Simulation summary

As4O4F12 (space group C222) by r2SCAN+D4 => calculated band gap 4.6 eV
K3Ag3P2 (space group R-3m) by DFT-PBE => calculated band gap 1.3 eV
Mn3Ni4As3 (space group I-4m2) by DFT-r2SCAN => calculated band gap 0.0 eV
K2W3Mo3Se6 (space group P31m) by DFT-HSE06 => calculated band gap 0.6 eV
GaTeCl (space group P3m1) by DFT-HSE06 => calculated band gap 2.7 eV
BAs (space group P63mc) by DFT-HSE06 => calculated band gap 1.9 eV; vs experiment: BAs (zincblende, F-43m): band gap = 1.82 eV
Na4BaBi2 (space group R-3m) by HSE06 with spin-orbit coupling => calculated band gap 0.1 eV
IrSiS (space group P21/c) by DFT-HSE06 => calculated band gap 1.8 eV
CsRb2KS4 (space group Pmm2) by GW (G₀W₀@HSE06) => calculated band gap 4.2 eV
AgAuS (space group I41/amd) by DFT-HSE06 => calculated band gap 2.7 eV
Hf3InN (space group Cmcm) by DFT-r2SCAN => calculated band gap 0.0 eV
ClF3 (space group P1) by r2SCAN+rVV10 => calculated band gap 3.1 eV